Computed values

1. As dangling bond backed by one each of Al, Ga and In, with an Cl atom added, near the interface of Al2O3 on As-terminated In0.5Ga0.5As(001), 1.1 Å into the In0.5Ga0.5As from interface 1, the upper As-terminated (001) face of In0.5Ga0.5As against Al2O3: DFT-r2SCAN (remark: one site in one model; the site was built around H, so may be tight; a lower structure may be missing; the passivant doesn't stay bonded at the defect; the defect moves or rebonds away from this site; not checked against measurements) energy released on binding a free Cl atom, with the defect in charge state 0 both before and after 3.69 eV, binding energy (BE) relative to gas-phase atomic Cl (EF − E_VBM = 0 in In0.5Ga0.5As, positive means bound) 3.41 eV, binding energy relative to an isolated Cl atom with the Fermi level at midgap of In0.5Ga0.5As (positive = bound) 3.50 eV, E_bind(Cl) (isolated-atom reference, exothermic positive, EF = E_CBM of In0.5Ga0.5As) 3.60 eV